DFT results

| compound | symmetry | system | functional | remark | result |
|---|---|---|---|---|---|
| Cu2In2TeS3 | C2 | F on Te's site | HSE06 | - | transition level above valence band (+1/0) 1.03 eV; transition level below conduction band (+1/0) 0.01 eV |
| ordered Hf$_{0.5}$Zr$_{0.5}$O$_{2}$ | Pc | Si$_{Hf}$–La$_{Zr}$ center, an ordered alloy | r2SCAN | the host may rearrange around La_Zr–Si_Hf(+1) | transition level above valence band (+1/0) 0.30 eV |
| Mg2Zn3SeS4 | I-4m2 | Zn vacancy, site 2a at 0 0 0 | r2SCAN with HSE06 band edges | further charges may be stable | zero phonon line (electron capture at charge -1) 1.96 eV; relaxation energy (electron capture at charge -1) 0.52 eV; mean phonon energy (electron capture at charge -1) 26 meV; lower bound on the Huang Rhys factor (electron capture at charge -1) 19.9; classical barrier to nonradiative capture (electron capture at charge -1) 1.00 eV; emission peak if radiative (electron capture at charge -1) 1.44 eV |
| double perovskite Ca$_{3}$TeO$_{6}$ | - | Li$_{Ca}$, site 2a at 0 0 0 | r2SCAN with HSE06 band edges | further charges may be stable | zero phonon line (electron capture at charge 0) 4.21 eV; relaxation energy (electron capture at charge 0) 1.42 eV; mean phonon energy (electron capture at charge 0) 54 meV; lower bound on the Huang Rhys factor (electron capture at charge 0) 26.4; classical barrier to nonradiative capture (electron capture at charge 0) 1.36 eV; emission peak if radiative (electron capture at charge 0) 2.79 eV |